Calculated properties

Q: What does PBEsol give for LaPb2TaO6 (space group No. 25)?
A: The formation energy per atom is -2.26 eV/atom.

Q: What does PBE give for NaCuSe (space group No. 129)?
A: The formation energy per atom is -0.60 eV/atom.